{"compound": "Sn3PbS2Se2", "system": "sheet", "method": "LDA", "remark": "doubtful", "ionization potential (IP) [eV]": 4.7}
{"compound": "Mo1 Nb1 S4", "system": "two-dimensional crystal", "method": "HSEsol", "remark": "doubtful: this k-mesh is coarse for a metal", "workfunction [eV]": 6.3}
{"compound": "orthorhombic Hf2 Nb1 Si8 Ti5", "space_group": "Pmm2", "system": "Y(Hf) center (site 1 of 2), site fraction 1/4", "method": "GGA-PBEsol", "DOS within ~0.4 eV of EF [states/eV per atom]": 0.579}
{"compound": "trigonal Al2 Ga1 In3 N6", "space_group": "P31m", "method": "GGA-PBE", "empirically estimated Vickers hardness [GPa]": 11.05, "aggregate compressional wave velocity VP [km s⁻¹]": 6.561, "polycrystalline shear wave velocity [km s⁻¹]": 3.592, "elastic Debye temperature θD [K]": 501.2}
{"compound": "cubic Mg1 Te1", "space_group": "F-43m", "system": "(110) surface, 16.1-Å-thick slab", "method": "SevenNet-l3i5+D3(BJ) (machine-learned potential)", "surface energy σ [J/m^2]": 0.4}
{"compound": "tetragonal In1 O8 Si2 Ta1", "space_group": "I-4m2", "system": "Ti(In) center, site fraction 1/4", "method": "GGA-PBE", "lattice parameter a [angstrom]": 6.574, "unit cell dimension c [angstrom]": 5.982, "mean dopant–neighbour distance over the 8 closest atoms [angstrom]": 2.175, "relative change in volume per atom [%]": -0.972}
{"compound": "orthorhombic Ir1 O5 W1", "space_group": "Amm2", "system": "Ta(W) center, site fraction 1/4", "method": "PET-OMAD-S (machine-learned potential)", "energy of substitution [eV]": -2.4}
{"compound": "alpha-ThSi2-type LaSi2", "method": "GGA-PBEsol", "DOS within ~0.4 eV of EF [states/eV per atom]": 0.495}